| Crystal | Case | Method | Remark | Binding energy per atom against isolated adatoms (positive if bound) [eV] | Energy to detach one atom as an isolated adatom [eV] | Binding energy per atom against free atoms (positive if bound) [eV] |
|---|---|---|---|---|---|---|
| Mn2 cluster on Ti(0001) | lowest form found, unreacted with the surface | r2SCAN+rVV10 | this method missed its lab check; the slab's magnetism may be an artefact; its magnetic state differs between methods | 0.07 | 0.13 | 3.15 |